Computed values

W2Fe3Si [P63/mmc] was studied in PBEsol, where its transverse elastic wave velocity in the polycrystal equals 3.252 km/s and its Debye temperature Θ$_{D}$ from the average sound velocity equals 471.5 K.

Pb substituting for In (site 4 of 8) in In4TeSe2S [Pm] (1 in 16) was studied in PET-OMat-S+D3(BJ) (machine-learned potential), where its substitution energy equals 1.07 eV.

A rubidium dopant on a potassium site in KCuO [I4/mmm] (1/12 substitution) was studied in WC, where its substitution energy equals 0.10 eV.

Tl3Sb2AsTe6 [C2/m] was studied in PBEsol (remark: doubtful: it relaxed to a cell whose proportions differ from the given one's by over 8%), where its bulk modulus B$_{0}$ equals 37 GPa.

Within rSCAN, Fe substituting for Sc in Sc2C [P-3m1] (1 in 18) (remark: doubtful: it includes the strain energy of another functional's geometry) is found to have a substitution energy of 1.36 eV.

Within HSEsol, the aluminum niobate(010) surface [P2$_{1}$2$_{1}$2] (4.9 Å slab) is found to have a CBM depth below vacuum of 3.53 eV.

Neutral calcium on the copper site in ordered Sr$_{0.5}$Ca$_{0.5}$CuP [P$\bar{3}$m1] (24-atom supercell, referenced to the pure elements) was studied in r2SCAN, where its E$_{f}$ equals 1.74 eV.

Within r2SCAN+SOC, MoIrAl [Imma] is found to have a volume per atom of 14.7 Å^3/atom.

yttrium diselenide [P$\bar{1}$] was studied in PBEsol, where its volume per atom equals 25.6 Å^3/atom.

Within rVV10, a neutral copper interstitial defect in Hf$_{2}$TiTe$_{6}$ [R$\bar{3}$] (36 atoms per supercell) is found to have an electronic DOS in a window of about ±0.4 eV centered on the Fermi energy of 0.485 states/eV per atom.

Yb$_{2}$AgAuIn$_{4}$ [Amm2] was studied in AM05 (remark: doubtful: it includes the strain energy of another functional's geometry), where its formation energy equals -0.52 eV atom⁻¹.

the Ir$_{2}$NiO$_{6}$(101) surface [P4$_{2}$/mnm] (8.0 Å slab) was studied in optB88-vdW, where its electronic DOS in a window of about ±0.2 eV centered on the Fermi energy equals 0.552 states/eV per atom, its spin polarization around the Fermi energy equals -13.31 % and its maximum local spin moment equals 0.489 μB.